Calculations on LaIrGa4 (Cmcm) with DFT-r2SCAN yield a La-5d N(E_F) per eV per La atom of 0.36, a La-4f N(E_F) per eV per La atom of 0.091, an Ir-5d N(E_F) per eV per Ir atom of 0.30, a Ga-4s N(E_F) per eV per Ga atom of 0.042 and a Ga-4p N(E_F) per eV per Ga atom of 0.21.
With DFT-r2SCAN, we obtain for SrCa2Ag3 (P4/mmm) a Sr-4d N(E_F) per eV per Sr atom of 1.10, a Ca-3d N(E_F) per eV per Ca atom of 0.84 and an Ag-4d N(E_F) per eV per Ag atom of 0.031.
Calculations on Ca7Sn3O2 (Cmmm) with DFT-r2SCAN yield a Ca-3d N(E_F) per eV per Ca atom of 0.24, a Sn-5s N(E_F) per eV per Sn atom of 0.030, a Sn-5p N(E_F) per eV per Sn atom of 0.68 and an O-2p N(E_F) per eV per O atom of 0.016.
Calculations on Sc2Ni3Ru (P63/mmc) with DFT-r2SCAN yield a Sc-3d N(E_F) per eV per Sc atom of 0.62, a Ni-3d N(E_F) per eV per Ni atom of 1.06 and a Ru-4d N(E_F) per eV per Ru atom of 1.24.
Calculations on Ag3Zn7Ga (P3m1) with DFT-r2SCAN yield an Ag-4d N(E_F) per eV per Ag atom of 0.030, a Zn-3d N(E_F) per eV per Zn atom of 0.008, a Ga-4s N(E_F) per eV per Ga atom of 0.088 and a Ga-4p N(E_F) per eV per Ga atom of 0.33.
With DFT-r2SCAN, we obtain for V-phase Ti4Ni4Si7 a Ti-3d N(E_F) per eV per Ti atom of 1.05, a Ni-3d N(E_F) per eV per Ni atom of 0.44 and a Si-3p N(E_F) per eV per Si atom of 0.16.
Calculations on W4Co2C (Fd-3m) with DFT-r2SCAN yield a W-5d N(E_F) per eV per W atom of 0.44, a Co-3d N(E_F) per eV per Co atom of 0.45 and a C-2p N(E_F) per eV per C atom of 0.082.
With DFT-r2SCAN, we obtain for MgHf2Nb3N6 (C2/m) a Hf-5d N(E_F) per eV per Hf atom of 0.16, a Nb-4d N(E_F) per eV per Nb atom of 0.90 and a N-2p N(E_F) per eV per N atom of 0.13.
With DFT-r2SCAN, we obtain for ZrPd5 (C2/m) a Zr-4d N(E_F) per eV per Zr atom of 0.40 and a Pd-4d N(E_F) per eV per Pd atom of 0.24.
Calculations on SrLaZn4 (Pmmm) with DFT-r2SCAN yield a Sr-4d N(E_F) per eV per Sr atom of 0.98, a La-5d N(E_F) per eV per La atom of 1.83, a La-4f N(E_F) per eV per La atom of 0.17 and a Zn-3d N(E_F) per eV per Zn atom of 0.009.
With DFT-r2SCAN, we obtain for Ba2Pt6GaSi (R-3m) a Ba-5d N(E_F) per eV per Ba atom of 0.34, a Pt-5d N(E_F) per eV per Pt atom of 0.43, a Ga-4s N(E_F) per eV per Ga atom of 0.021, a Ga-4p N(E_F) per eV per Ga atom of 0.33 and a Si-3p N(E_F) per eV per Si atom of 0.71.
Calculations on Ti3FeRh4 (C2/m) with DFT-r2SCAN yield a Ti-3d N(E_F) per eV per Ti atom of 0.70, a Fe-3d N(E_F) per eV per Fe atom of 1.04 and a Rh-4d N(E_F) per eV per Rh atom of 0.29.
Calculations on YZr2Ga4 (I4/mmm) with DFT-r2SCAN yield an Y-4d N(E_F) per eV per Y atom of 0.93, a Zr-4d N(E_F) per eV per Zr atom of 1.40, a Ga-4s N(E_F) per eV per Ga atom of 0.017 and a Ga-4p N(E_F) per eV per Ga atom of 0.26.
With DFT-r2SCAN, we obtain for YbNi2B2C (ytterbium nickel borocarbide) (I4/mmm) an Yb-5d N(E_F) per eV per Yb atom of 0.23, an Yb-4f N(E_F) per eV per Yb atom of 1.35, a Ni-3d N(E_F) per eV per Ni atom of 0.28, a B-2p N(E_F) per eV per B atom of 0.12 and a C-2p N(E_F) per eV per C atom of 0.17.
With DFT-r2SCAN, we obtain for La2AgAl4Si3 (P-4m2) a La-5d N(E_F) per eV per La atom of 0.60, a La-4f N(E_F) per eV per La atom of 0.14, an Ag-4d N(E_F) per eV per Ag atom of 0.059, an Al-3p N(E_F) per eV per Al atom of 0.20 and a Si-3p N(E_F) per eV per Si atom of 0.16.
With DFT-r2SCAN, we obtain for LaRhZn11 (C2/m) a La-5d N(E_F) per eV per La atom of 0.98, a La-4f N(E_F) per eV per La atom of 0.080, a Rh-4d N(E_F) per eV per Rh atom of 0.56 and a Zn-3d N(E_F) per eV per Zn atom of 0.008.
Calculations on Sr6Cr9O2S22 (R-3) with DFT-r2SCAN yield a Sr-4d N(E_F) per eV per Sr atom of 0.088, a Cr-3d N(E_F) per eV per Cr atom of 0.95, an O-2p N(E_F) per eV per O atom of 0.40 and a S-3p N(E_F) per eV per S atom of 0.48.
Calculations on AuAlSn (C2/m) with DFT-r2SCAN yield an Au-5d N(E_F) per eV per Au atom of 0.051, an Al-3p N(E_F) per eV per Al atom of 0.22, a Sn-5s N(E_F) per eV per Sn atom of 0.056 and a Sn-5p N(E_F) per eV per Sn atom of 0.40.
With DFT-r2SCAN, we obtain for Y2Pt2Ag (P4/mbm) an Y-4d N(E_F) per eV per Y atom of 0.73, a Pt-5d N(E_F) per eV per Pt atom of 0.14 and an Ag-4d N(E_F) per eV per Ag atom of 0.033.
With DFT-r2SCAN, we obtain for BaMg6In6 (Immm) a Ba-5d N(E_F) per eV per Ba atom of 0.41, an In-5s N(E_F) per eV per In atom of 0.090 and an In-5p N(E_F) per eV per In atom of 0.38.
Calculations on Hf2NiGe (P21/m) with DFT-r2SCAN yield a Hf-5d N(E_F) per eV per Hf atom of 0.80, a Ni-3d N(E_F) per eV per Ni atom of 0.45, a Ge-4s N(E_F) per eV per Ge atom of 0.013 and a Ge-4p N(E_F) per eV per Ge atom of 0.18.
With DFT-r2SCAN, we obtain for ZrNb2W (P4/mmm) a Zr-4d N(E_F) per eV per Zr atom of 1.16, a Nb-4d N(E_F) per eV per Nb atom of 1.30 and a W-5d N(E_F) per eV per W atom of 0.90.
With DFT-r2SCAN, we obtain for TaW2Mo (Imm2) a Ta-5d N(E_F) per eV per Ta atom of 0.28, a W-5d N(E_F) per eV per W atom of 0.27 and a Mo-4d N(E_F) per eV per Mo atom of 0.31.
With DFT-r2SCAN, we obtain for CaZnAl2 (Cmcm) a Ca-3d N(E_F) per eV per Ca atom of 0.34, a Zn-3d N(E_F) per eV per Zn atom of 0.009 and an Al-3p N(E_F) per eV per Al atom of 0.32.